Computed values

According to r²SCAN, a neutral O vacancy in CsAlO(TeO3) in Pnma (O-rich) has a defect formation energy of 2.64 eV.
At the r²SCAN level, a neutral nitrogen vacancy in MnThU₃N₈ in #107 (N-rich growth conditions) shows a defect formation energy of 0.04 eV.